Simulation summary

Compound & Space group & Case & Method & Longest distance from C to its first shell of neighbours [Å] & Change in volume [%] \\
\hline
C4H4FN3O & P2_1/c, No. 14 & at 2 GPa & HSE06+D3 & 1.415 & -9.120 \\